First-principles data

Ta3Mo intermetallic in Immm; DFT (r2SCAN); volume 17.4 Å³ per atom
HfZrGa2 in I-4m2, (001) surface, 10.1 Å film; r²SCAN+rVV10; density of states within about 0.2 eV of the Fermi level 0.419 states/eV per atom
Ca3Zn4 in Immm; MACE-MPA-0 (machine-learned potential) (remark: without LO-TO splitting); highest zone-center phonon frequency 161 cm⁻¹
cubic BaNbO3, Rb incorporated on the Ba sublattice, 1 in 8; DFT (PBEsol) (remark: doubtful); substitution energy 1.31 eV
barium strontium iron oxide (Ba2SrFeO6) in I4/m; DFT (PBEsol); formation energy -2.17 eV per atom
lanthanum osmium rhodium silicide (La2OsRhSi4) in Pm; DFT (r2SCAN); density of states within about 0.4 eV of the Fermi level 0.363 states/eV per atom
NaY3SiS7 in P6_3; DD-r²SCANH; calculated widest gap near the Fermi level 3.497 eV; calculated gap between filled and empty levels 3.497 eV
Mg2VI6 in C2/m, sheet, 2 layers; HSE06+D3(BJ); calculated band gap 3.86 eV
BaSrMgPd intermetallic in R3m, neutral Pd-on-Sr antisite defect, 28-atom cell; DFT (r2SCAN); density of states within about 0.4 eV of the Fermi level 0.675 states/eV per atom
MgCu2SiS2Se2 in C2, N substituting for S, 1 in 8; DFT (PBEsol) (remark: doubtful); net spin moment of the cell 0.142 μB; largest spin moment on one atom 0.027 μB
Pd8In intermetallic in I4/mmm, (110) slab, 5.9 Å film; DFT (r2SCAN); mean distance to the nearest neighbour 2.767 Å; distance between the film's outermost nuclei 3.947 Å; shortest distance between two atoms 2.763 Å
barium tin oxide (Ba3Sn2O7) in I4/mmm, Cr incorporated on the Sn sublattice, 1 in 4; DD-r²SCANH (remark: doubtful: the run may have ended in a false, metastable or unconverged electronic or spin state); calculated widest gap near the Fermi level 2.997 eV; calculated gap between filled and empty levels 0.000 eV; largest spin moment on one atom 2.077 μB